First-principles data

Calculations on a neutral Sn vacancy (next to 3 In, 4 Ni and 2 Rh) in RhNi5In3Sn3 [Pmm2] (supercell of 24 atoms) with r2SCAN+rVV10 yield a density of states within about 0.4 eV of the Fermi level of 0.502 states/eV per atom.
With r²SCAN, we obtain for a neutral Co vacancy in TiNbCo6 [Fm-3m] (supercell of 32 atoms) a density of states within about 0.4 eV of the Fermi level of 0.728 states/eV per atom, a spin polarisation near the Fermi level of -77.33 %, a net spin moment of the cell of 17.78 μB and a largest spin moment on one atom of 1.511 μB.
Calculations on a neutral O interstitial in In4AlN2As3 [P1] (supercell of 30 atoms) with HSE06 yield a density of states within about 0.4 eV of the Fermi level of 0.055 states/eV per atom.
With LDA, we obtain for a neutral Nb vacancy (site 1 of 3) in TaNb3C2 [Pmn21] (supercell of 24 atoms) a density of states within about 0.4 eV of the Fermi level of 0.559 states/eV per atom.
Calculations on NbCoSi [Pnma] with TM yield a density of states within about 0.4 eV of the Fermi level of 0.509 states/eV per atom.
Calculations on a neutral C vacancy (site 7 of 8) in HfTa3V4C8 [Pm] (supercell of 32 atoms) with r2SCAN+SOC yield a density of states within about 0.4 eV of the Fermi level of 0.434 states/eV per atom.
With MS-PBEl, we obtain for a neutral Al vacancy (site 2 of 5) in Pt3NiCuAl7 [Amm2] (24-atom cell) a density of states within about 0.4 eV of the Fermi level of 0.430 states/eV per atom.
Calculations on Sb replacing As (site 1 of 3) in Mo4As3P [Pm] (site fraction 1/12) with r²SCAN yield a density of states within about 0.4 eV of the Fermi level of 0.601 states/eV per atom.